## CaMgOS in Pca2₁
DFT (r2SCAN) results
mean Bader basin volume (Ca): 13.1 Å³
mean Bader basin volume (Mg): 5.4 Å³
mean Bader basin volume (O): 19.8 Å³
mean Bader basin volume (S): 33.8 Å³

## LaPuNBr₃ in C2/m
r²SCAN+rVV10 results
mean Bader basin volume (La): 21.0 Å³
mean Bader basin volume (Pu): 20.9 Å³
mean Bader basin volume (N): 16.9 Å³
mean Bader basin volume (Br): 35.3 Å³

## NaInF₄ in P3₁
DFT (r2SCAN) results
mean Bader basin volume (Na): 8.7 Å³
mean Bader basin volume (In): 10.8 Å³
mean Bader basin volume (F): 14.7 Å³

## LaCu₅Ga₇ in Imm2
DFT (r2SCAN) results
mean Bader basin volume (La): 20.6 Å³
mean Bader basin volume (Cu): 13.5 Å³
mean Bader basin volume (Ga): 15.8 Å³

## Ca₃Ni₇Zn₂ in R-3m
DFT (r2SCAN) results
mean Bader basin volume (Ca): 12.7 Å³
mean Bader basin volume (Ni): 15.9 Å³
mean Bader basin volume (Zn): 13.8 Å³

## Mn(PF6)2 in P-1
r²SCAN+U+rVV10 results
mean Bader basin volume (Mn): 10.0 Å³
mean Bader basin volume (P): 2.2 Å³
mean Bader basin volume (F): 13.0 Å³

## Sr2Al3Si in Pmm2
DFT (r2SCAN) results
mean Bader basin volume (Sr): 21.1 Å³
mean Bader basin volume (Al): 25.7 Å³
mean Bader basin volume (Si): 40.6 Å³

## Hf₂InAl in P4/mmm
DFT (r2SCAN) results
mean Bader basin volume (Hf): 18.3 Å³
mean Bader basin volume (In): 24.3 Å³
mean Bader basin volume (Al): 18.9 Å³

## Tl₂RhF₅ in C2/c
DFT (r2SCAN) results
mean Bader basin volume (Tl): 27.8 Å³
mean Bader basin volume (Rh): 12.1 Å³
mean Bader basin volume (F): 13.7 Å³

## TiTaCo in Fddd
DFT (r2SCAN) results
mean Bader basin volume (Ti): 11.2 Å³
mean Bader basin volume (Ta): 18.1 Å³
mean Bader basin volume (Co): 15.7 Å³

## WRh5 in Amm2
DFT (r2SCAN) results
mean Bader basin volume (W): 13.1 Å³
mean Bader basin volume (Rh): 14.2 Å³

## La₂Zn₃Ga₄Sn in P-4m2
DFT (r2SCAN) results
mean Bader basin volume (La): 23.5 Å³
mean Bader basin volume (Zn): 17.6 Å³
mean Bader basin volume (Ga): 20.3 Å³
mean Bader basin volume (Sn): 25.3 Å³

## La₃Ni₄Ge₂Si₂ in Immm
DFT (r2SCAN) results
mean Bader basin volume (La): 21.3 Å³
mean Bader basin volume (Ni): 16.1 Å³
mean Bader basin volume (Ge): 22.9 Å³
mean Bader basin volume (Si): 16.5 Å³

## Ag₆InGa₁₂ in R-3m
DFT (r2SCAN) results
mean Bader basin volume (Ag): 19.5 Å³
mean Bader basin volume (In): 25.1 Å³
mean Bader basin volume (Ga): 18.0 Å³

## EuYPb₆ in P4/mmm
DFT (r2SCAN) results
mean Bader basin volume (Eu): 21.7 Å³
mean Bader basin volume (Y): 18.9 Å³
mean Bader basin volume (Pb): 32.3 Å³

## Ta₂Ni₉Ge in P4/mmm
DFT (r2SCAN) results
mean Bader basin volume (Ta): 12.3 Å³
mean Bader basin volume (Ni): 11.4 Å³
mean Bader basin volume (Ge): 13.3 Å³